reaction TiI₄(g) + 4 SiH₂Cl₂(g) → TiSi₂(s) + 2 SiCl₂(g) + 4 HCl(g) + 4 HI(g) by optB88-vdW//rev-vdW-DF2 (remark: this method missed its lab check, putting depositions too far uphill) => reaction energy (electronic) 9.13 eV, ΔG_rxn (200 °C, each gas at 1 bar) 5.68 eV, ΔG_rxn (300 °C, each gas at 1 bar) 5.03 eV, ΔG_rxn (400 °C, each gas at 1 bar) 4.38 eV
reaction Al3Sc(s) + Al(CH3)3(g) → Al4C3(s) + ScH2(s) + 7/2 H2(g) by optB88-vdW//rev-vdW-DF2 (remark: this method missed its lab check, putting depositions too far uphill) => reaction energy (electronic) -0.97 eV, ΔG_rxn (200 °C, each gas at 1 bar) -2.43 eV, ΔG_rxn (300 °C, each gas at 1 bar) -2.57 eV, ΔG_rxn (400 °C, each gas at 1 bar) -2.72 eV
the reaction 2 Al(CH3)3(g) + 5 MoO2Cl2(g) → Mo(s) + 4 MoOCl2(g) + 2 AlCl(g) + 6 CO(g) + 9 H2(g) by RPBE//rev-vdW-DF2 (remark: this method missed its lab check, putting depositions too far uphill) => reaction energy (electronic) 18.79 eV, ΔG_rxn (200 °C, each gas at 1 bar) 7.89 eV, ΔG_rxn (300 °C, each gas at 1 bar) 6.02 eV, ΔG_rxn (400 °C, each gas at 1 bar) 4.13 eV
reaction 7 Al(CH3CH(CH2)CH3)3(g) + TiCl4(g) → Al3Ti(s) + 4 Al(CH3CH(CH2)CH3)2Cl(g) + 13 CH3C(CH2)CH3(g) + 13/2 H2(g) by RPBE//rev-vdW-DF2 (remark: this method missed its lab check, putting depositions too far uphill) => reaction energy (electronic) 4.33 eV, ΔG_rxn (200 °C, each gas at 1 bar) -8.56 eV, ΔG_rxn (300 °C, each gas at 1 bar) -10.86 eV, ΔG_rxn (400 °C, each gas at 1 bar) -13.17 eV
the reaction NiCp2(g) + 2 SiH3N(CH3)2(g) → NiSi2(s) + 2 CpH(g) + 2 HN(CH3)2(g) + H2(g) by RPBE//rev-vdW-DF2 (remark: this method missed its lab check, putting depositions too far uphill) => reaction energy (electronic) -1.79 eV, ΔG_rxn (200 °C, each gas at 1 bar) -2.72 eV, ΔG_rxn (300 °C, each gas at 1 bar) -2.95 eV, ΔG_rxn (400 °C, each gas at 1 bar) -3.18 eV
reaction Co(CH2CHCH2)(CO)3(g) + 2 SiH3CH3(g) → CoSi2(s) + 3/2 C2H4(g) + C2H2(g) + 3 CO(g) + 9/2 H2(g) by RPBE//rev-vdW-DF2 (remark: this method missed its lab check, putting depositions too far uphill) => reaction energy (electronic) 4.81 eV, ΔG_rxn (200 °C, each gas at 1 bar) -0.08 eV, ΔG_rxn (300 °C, each gas at 1 bar) -0.95 eV, ΔG_rxn (400 °C, each gas at 1 bar) -1.83 eV
the reaction Rh(acac)(CO)2(g) + 49/4 O3(g) → Rh(s) + 7 CO2(g) + 5/4 H2(g) + 49/4 O2(g) + 9/4 H2O(g), acac: acetylacetonate by RPBE//rev-vdW-DF2 (remark: this method missed its lab check, putting depositions too far uphill) => reaction energy (electronic) -43.32 eV, ΔG_rxn (200 °C, each gas at 1 bar) -49.53 eV, ΔG_rxn (300 °C, each gas at 1 bar) -50.82 eV, ΔG_rxn (400 °C, each gas at 1 bar) -52.08 eV
IrH(PF₃)₄(g) + 1/2 CH₃OH(g) = Ir(s) + 4 PF₃(g) + 1/2 CH₄(g) + 1/2 H₂O(g) by r²SCAN+rVV10//rev-vdW-DF2 (remark: this method missed its lab check, putting depositions too far uphill) => reaction energy (electronic) 2.40 eV, ΔG_rxn (200 °C, each gas at 1 bar) -0.43 eV, ΔG_rxn (300 °C, each gas at 1 bar) -0.97 eV, ΔG_rxn (400 °C, each gas at 1 bar) -1.50 eV
reaction NiCl2(g) + SiH3Cl(g) → NiSi(s) + Cl2(g) + H2(g) + HCl(g) by r²SCAN+rVV10//rev-vdW-DF2 (remark: this method missed its lab check, putting depositions too far uphill) => reaction energy (electronic) 0.49 eV, ΔG_rxn (200 °C, each gas at 1 bar) 0.15 eV, ΔG_rxn (300 °C, each gas at 1 bar) 0.09 eV, ΔG_rxn (400 °C, each gas at 1 bar) 0.03 eV
reaction Ru(CH2CHCHCH2)(PhEt)(g) + 24 H2O(g) → Ru(s) + 12 CO2(g) + 32 H2(g), PhEt: ethylbenzene by optB88-vdW//rev-vdW-DF2 (remark: this method missed its lab check, putting depositions too far uphill) => reaction energy (electronic) 9.43 eV, ΔG_rxn (200 °C, each gas at 1 bar) -5.86 eV, ΔG_rxn (300 °C, each gas at 1 bar) -7.87 eV, ΔG_rxn (400 °C, each gas at 1 bar) -9.97 eV
the reaction Ta(CH3)3Cl2(g) + 5 Al(CH3)3(g) → Al3Ta(s) + 3/2 Al(CH3)2Cl(g) + 1/2 AlCl(g) + 15 CH3(g) by r²SCAN+rVV10//rev-vdW-DF2 (remark: this method missed its lab check, putting depositions too far uphill) => reaction energy (electronic) 22.76 eV, ΔG_rxn (200 °C, each gas at 1 bar) 14.54 eV, ΔG_rxn (300 °C, each gas at 1 bar) 13.09 eV, ΔG_rxn (400 °C, each gas at 1 bar) 11.66 eV
reaction 3 IrF6(g) + 19/6 Si3H8(g) → Ir3Si5(s) + 9/2 SiF4(g) + 38/3 H2(g) by r²SCAN+rVV10//rev-vdW-DF2 (remark: this method missed its lab check, putting depositions too far uphill) => reaction energy (electronic) -49.36 eV, ΔG_rxn (200 °C, each gas at 1 bar) -54.74 eV, ΔG_rxn (300 °C, each gas at 1 bar) -55.76 eV, ΔG_rxn (400 °C, each gas at 1 bar) -56.79 eV